Calculations on the reaction Al(CH3)3(g) → Al(CH3)2* + CH3* (dissociative adsorption; Al(CH3)2 goes to the Ge rest atom and CH3 to the Ge adatom) at an adatom and the nearest rest atom (bare Ge and bare Ge) on clean Ge(111)-(2×2) with adatoms (periodic surface cell, 1.66 nm²) with r2SCAN+rVV10 (remark: not checked against measurements) yield an adsorption energy of the reactant before it reacts (negative values mean binding) of -0.97 eV and an energy of the product relative to the separated reactants of -1.25 eV. With r2SCAN+rVV10//rev-vdW-DF2, we obtain for Al(CH3)I2 adsorbed on the Al/Cu-terminated (001) surface of η2-CuAl, indexed with b < c < a (remark: the same calculation in rev-vdW-DF2 missed its lab check) an Ead (negative = bound) of -2.39 eV and a reaction energy to form it from solid aluminum and gaseous CH4, HI and H2 of -3.71 eV.